Simulation summary

According to optB88-vdW//rev-vdW-DF2, CH2CNHC adsorbed on Rh(111) (remark: the same calculation in rev-vdW-DF2 missed its lab check) has a formation energy (against CH4(g), NH3(g) and H2(g)) of 3.85 eV. At the r2SCAN-D4//ωB97X-D3(BJ) level, the gas-phase dissociative ionization e⁻ + ZnMe(OPh) → ZnMe + OPh⁺ + 2 e⁻ (remark: not checked against measurements) shows a thermochemical threshold energy at 0 K of 11.80 eV. According to r2SCAN+rVV10//rev-vdW-DF2, *SiF2 → *SiF + *F on Mo(110) predosed with oxygen to 10.7 atoms nm⁻² (1.12 nm² cell) (remark: not checked against measurements; the layer rearranges into a higher form than its reference, and a lower one may exist; the layer has a lower arrangement that the search missed) has a reaction energy (each species adsorbed separately) of -0.45 eV. According to optB88-vdW//r2SCAN+rVV10, acetylacetone (enol) adsorbed on clean (111) surface of copper (0.88 nm² cell) (remark: not checked against measurements) has a molecular adsorption energy (negative if bound) of -0.69 eV. At the scalar-relativistic MP2 level, an isolated neutral Li–Be atom pair (lowest electronic state found, relative to the separate atoms) (remark: not checked against measurements) shows an interaction energy (0.6 Å apart) of 33.78 eV, an interaction energy (0.7 Å apart) of 21.90 eV, an interaction energy (0.8 Å apart) of 15.28 eV, an interaction energy (0.9 Å apart) of 11.36 eV, an interaction energy (1 Å apart) of 8.859 eV and an interaction energy (1.1 Å apart) of 7.120 eV. At the HSE06 ΔSCF on r2SCAN+rVV10 geometries level, a C atom (in C11H25HfN3; bonded to 3 H and N; 3.5 Å above the adsorbate-free surface's top heavy atom) of reacted HfCp(NMe2)3 (turned into C11H25HfN3 (with H2 from the slab, on O)) on α-quartz SiO2(0001) with a geminal silanol surface concentration of 9.7 × 10¹⁴ cm⁻² (coverage 0.70 per nm²) (remark: not checked against measurements; other products may be lower) shows a core-level C 1s binding-energy shift (relative to C bonded to 3 H and N in gaseous HfCp(NMe2)3) of 1.67 eV. At the HSE06 on r2SCAN+rVV10 geometries level, tetragonal (P42/nmc) HfO2 with Ca on 3.12% of the cation sites and compensating vacancies on 1.56% of the O sites (clamped to the polar phase's (111) plane at +2% biaxial strain, in its own lowest orientation, one quasi-random Hf31CaO63 cell) (remark: not checked against measurements; the tetragonal cell is distorted, and is tetragonal only on average) shows a highest filled level relative to the polar Pca21 film's (aligned at the anions) of 0.02 eV and a lowest empty level relative to the polar Pca21 film's (aligned at the anions) of 0.54 eV. According to harmonic transition-state theory on rev-vdW-DF2, NH3_ads → NH2_ads + H_ads on silicon-terminated TaSi2(10-12) (remark: this method missed its lab check on barriers) has a log10 of the forward rate constant in s⁻¹ (200 °C) of 3.8, a log10 of the forward rate constant in s⁻¹ (300 °C) of 5.4, a log10 of the forward rate constant in s⁻¹ (400 °C) of 6.5, a log10 of the backward rate constant in s⁻¹ (300 °C, per site at unit coverages) of -1.3 and a log10 of the reaction probability per collision from the gas (300 °C) of -3.7. According to r2SCAN+rVV10//rev-vdW-DF2, solid Mg(C7H17N)(C5H5)2 (C7H17N has SMILES CC(C)C(N)C(C)C) (molecular crystal, space group C2/c, 4 formula units per primitive cell) (remark: the same calculation in rev-vdW-DF2 missed its lab check on differences between like compounds) has a static sublimation energy (no vibrations) of 134.9 kJ/mol and a sublimation enthalpy at 298 K (estimated as the static energy minus 2RT) of 129.9 kJ/mol. According to PBEsol on rescaled r2SCAN geometries, a freestanding [110]-oriented nanowire, 1.25 nm in diameter, of NbP (niobium phosphide) (space group I41md) (36 atoms per repeat, as Nb18P18) (remark: this method missed its lab check on elements' work functions; partly reconstructed from the ideal cut) has a work function of 4.22 eV. According to r2SCAN+rVV10 on r2SCAN geometries, an extra Zn atom in hydrogenated amorphous silicon carbide (SiC:H) with 42% H (charge 0, mean over cells' lowest sites) (remark: not checked against measurements; the glass is a bond-switching model) has a solution energy (against bulk Zn) of 1.19 eV and a solution energy (against a free Zn atom) of -0.50 eV. At the CCSD(T)//ωB97X-D3(BJ) level, the gas-phase dissociative ionization e⁻ + InHMe → InH + CH3⁺ + 2 e⁻ (remark: not checked against measurements) shows a thermochemical threshold energy at 0 K of 10.86 eV. At the LC-ωPBE-D3(BJ)/SMD//B3LYP-D4 level, the aqueous oxidation of the Si-H bond of SiH(SiH3)2-H (a cluster model of silicon) by H2O2 with HCl (3 further explicit waters, etchant at 1 mol/L, its parts already together, one-step oxidation) (remark: this method missed its lab check) shows a Gibbs energy of the reactant complex relative to the separated reactants (25 °C) of 31.7 kJ/mol, a Gibbs energy of the transition state relative to the separated reactants (Si-O forms, H-O forms, Si-H breaks, O-O breaks and H transfer, 25 °C) of 161.5 kJ/mol and a Gibbs energy of the product complex relative to the separated reactants (25 °C) of -400.1 kJ/mol. At the PBEsol ΔSCF on r2SCAN+rVV10 geometries level, a Cl atom (in Cl2Hf; bonded to Hf, and to Ti of the surface; one of 2 alike) of the adsorbed product of the step HfCl3* → HfCl2* + Cl* (earlier: HfCl4 dissociates at its bond to Cl) on pristine TiN(100) (coverage 0.86 per nm²) (remark: not checked against measurements; the product may have lower forms) shows a core-level Cl 2p3/2 binding-energy shift (relative to Cl bonded to Hf in gaseous HfCl4, after adding the adsorbate-free surface's work function) of -3.66 eV. According to B3LYP-D4/C-PCM, the first transition state in the aqueous oxidation of the Si-Si bond of Si(SiH3)(SnH3)(OH)-SiH3 (a cluster model of SiGeSn) by HO2⁻ (3 further explicit waters, etchant at 1 mol/L, multistep oxidation; at this point: Si-O forms) has a Si-Si distance (bond to the leaving group) of 2.353 Å and a magnitude of the imaginary frequency of 37 cm-1. According to scalar-relativistic CCSD(T), an isolated pair of neutral H and As atoms (lowest electronic state found, classical scattering by the repulsive part of the potential, by centre-of-mass energy) (remark: not checked against measurements) has a momentum-transfer cross section (at 100 eV) of 0.884 Å², a momentum-transfer cross section (at 300 eV) of 0.382 Å², a momentum-transfer cross section (at 1000 eV) of 0.135 Å² and a momentum-transfer cross section (at 3000 eV) of 0.0426 Å². At the DFT (r2SCAN) level, Cl substituting for Si at the coincidence interface of tetragonal WSi2(110) with Si-terminated 3C-SiC(111) (one solute atom per 0.71 nm², matched at 4:9 surface cells, rotated by 0.2°, SiC strained by -1.7% and -2.5%) (remark: not checked against measurements; an idealized interface, with no sites tried inside the SiC) shows a free-surface segregation energy from a substitutional site in bulk WSi2 (negative if bound) (solute on the WSi2 fracture surface) of -5.54 eV. At the DD-PBE0 level, Cl interstitial in amorphous In-Ga-Zn-O (In:Ga:Zn = 5:1:6) (Fermi level at the conduction band minimum, against ½Cl2) (remark: a learned potential made the glass; not checked against measurements) shows a standard deviation over sites of the formation energy (charge -1) of 0.39 eV. At the ωB97M-V//ωB97X-D3(BJ) level, the gas-phase dissociation Si(vinyl)Cl → SiCl + C2H3 (remark: not checked against measurements) shows a bond dissociation energy at 0 K of 3.66 eV. According to DFT (r2SCAN), amorphous In-W oxide (In:W = 5:1) (remark: a learned potential made the glass; not checked against measurements; sensitive to soft modes) has an ionic part of the static dielectric constant of 11.2. According to DFT (r2SCAN), the boron-hafnium pair (B_Si–Hf_Si) in β-Si3N4 (charge -1, C1 but nearly Cs symmetry, atom: the defect's B, with 4 N as neighbours) has an on-site force constant (stiffest axis, with all other atoms held) of 26.7 eV/Å², an on-site force constant (middle axis, with all other atoms held) of 23.3 eV/Å² and an on-site force constant (softest axis, with all other atoms held) of 11.2 eV/Å². At the DFT (r2SCAN) level, an O atom (bonded to 1 In, 1 Ga and 1 Zn; 3.24 Å from the defect) at an O vacancy (charge 0; the missing O was bonded to 1 In, 1 Ga and 1 Zn; nearest metals Ga at 1.4 Å, Zn at 1.8 Å, In at 2.2 Å, Zn at 3.0 Å and In at 3.5 Å) in InGaZnO4 (amorphous, low density, 5.24 g/cm³) (remark: not checked against measurements; a learned potential made the glass; with the core hole its sign may differ) shows an initial-state O 1s binding-energy shift (relative to its element's mean in the defect-free film) of -0.38 eV and an initial-state O 1s binding-energy shift (relative to the same atom without the defect) of -0.22 eV. At the PBEsol on r2SCAN+rVV10 geometries level, anatase-phase TiO2 in which silicon replaces 1 of the titanium atoms in 8 formula units (stress-free, space group P-42m, the ideal anatase cell's axes a ≤ b) (remark: this method missed its lab check) shows an optical permittivity along a of 6.41, an optical permittivity along b of 6.41 and an optical permittivity along c of 6.04. According to r2SCAN-D4//ωB97X-D3(BJ), the ionizing electron–Zn(NCO)2 collision producing Zn(NCO) + NCO⁺ + 2e in the gas phase (remark: not checked against measurements) has a thermochemical threshold energy at 0 K of 15.98 eV. At the rev-vdW-DF2 level, Mo/Mo3Si(110) adlayer system with atomic Mo on the Si termination (1.35 nm² cell) (remark: at best metastable in rev-vdW-DF2) shows a work function (18.5 per nm²) of 4.38 eV and a mean Bader charge per adsorbate (18.5 per nm²) of 0.05 e. According to DFT (r2SCAN), a Si dangling bond with two Ge back bonds and one Si back bond near the interface between a HfO2/SiO2 stack and Si0.75Ge0.25(001) strained to the Si lattice constant (0.6 Å into the Si0.75Ge0.25 from interface 4, the lower (001) face of Si0.75Ge0.25 against SiO2, total charge 0, reaction: Si• + HCl → Si-Cl + H) (remark: one path at one site in one model; the released atom ends up bonded, not free; not checked against measurements) has an energy of the initial state relative to the neutral dangling bond alone and HCl in the gas of 1.13 eV, an energy of the final state relative to the neutral dangling bond alone and HCl in the gas of 0.69 eV and a reaction energy from separated reactants to separated products of 1.37 eV. According to r2SCAN+rVV10, SiMe2(NMe2)2 adsorbed on bare Si0.5Ge0.5(100), with buckled dimers (p(2×2)) (coverage 0.82 per nm², intact) (remark: one random arrangement of the alloy; at best metastable, as a reacted form is lower in r2SCAN+rVV10) has a shortest bond from adsorbate N to surface Si of 1.97 Å, a largest change in Si-N bond length on adsorption of 0.156 Å, a largest change in C-N bond length on adsorption of 0.050 Å and a largest change in Si-C bond length on adsorption of -0.019 Å. According to TASK, LuNi4B (lutetium nickel boride) (space group P6/mmm) (remark: not checked against measurements) has a ballistic conductance per area (across the (0001) plane) of 0.668 ×10¹⁵ S/m², a ballistic conductance per area (across the (10-10) plane) of 0.363 ×10¹⁵ S/m², a ballistic conductance per area (across the (11-20) plane) of 0.366 ×10¹⁵ S/m², a ballistic conductance per area (across the (10-11) plane) of 0.512 ×10¹⁵ S/m² and a ballistic conductance per area (mean over all planes) of 0.507 ×10¹⁵ S/m². At the r2SCAN with half a core hole level, an O atom (neighbours Ga at 1.82 Å (which has 5 O), In at 2.04 Å (6 O), In at 2.13 Å (6 O)) in amorphous ternary oxide containing indium and gallium in a mole ratio of 1 to 1 (defect-free, quenched sample 2, rearranged to a lower form, 1 eV broadening, energy scale calibrated to ZnO's measured peak) (remark: such values missed their lab check; a learned potential made the glass) shows an onset of the O K-edge absorption (where the cross-section reaches 0.25 Mb) of 532.14 eV, a centroid of the O K-edge absorption (over 528 to 548 eV) of 538.85 eV, a peak energy of the O K-edge absorption (1st of 2 peaks) of 534.6 eV and a peak energy of the O K-edge absorption (2nd of 2 peaks) of 538.4 eV. At the DFT (r2SCAN) level, wz-GaN:Be,Sn with 4.17% Be and 4.17% Sn as percentages of all cation sites (stress-free, one quasi-random Ga44Be2Sn2N48 cell, single domain) (remark: the same calculation in r2SCAN+rVV10 missed its lab check) shows a piezoelectric constant d33 of 2.5 pm/V, a piezoelectric constant d31 of -1.3 pm/V, a piezoelectric constant d15 of -2.8 pm/V and a piezoelectric constant d33,f of a clamped film (along c) of 1.87 pm/V. According to HSE06 (partly with r2SCAN force constants) + T-matrix and Boltzmann transport, a selenium dopant on an oxygen site (Se_O) in alpha-Al2O3 (neutral, 1e20 defects/cm³) (remark: the same calculation in r2SCAN missed its lab check) has a mean phonon-defect scattering rate (2 THz) of 1.4 ns⁻¹, a mean phonon-defect scattering rate (3 THz) of 12 ns⁻¹, a mean phonon-defect scattering rate (4 THz) of 180 ns⁻¹, a mean phonon-defect scattering rate (6 THz) of 250 ns⁻¹, a mean phonon-defect scattering rate (8 THz) of 180 ns⁻¹ and a mean phonon-defect scattering rate (12 THz) of 210 ns⁻¹. According to CCSD(T)//ωB97X-D3(BJ), the gas-phase dissociative ionization e⁻ + HfCl2(OEt) → HfCl(OEt)⁺ + Cl + 2 e⁻ (remark: not checked against measurements) has a thermochemical threshold energy at 0 K of 11.91 eV.